{"formula": "Sn2Ge2SSe3", "sg": "Pm", "xc": "r2SCAN+rVV10", "shortest Ge–neighbor distance in the first coordination shell [Å]": 2.418, "maximum distance from Ge to its first-shell neighbors [Å]": 2.584}
{"formula": "BaSrTi2O6", "sg": "Fm-3m", "case": "+3.38% shear strain between [001] and [110]", "xc": "HSE03", "calculated energy gap [eV]": 2.81, "lab value": "Ba0.5Sr0.5TiO3 (alloy, Pm-3m): optical gap 3.96 eV (film)"}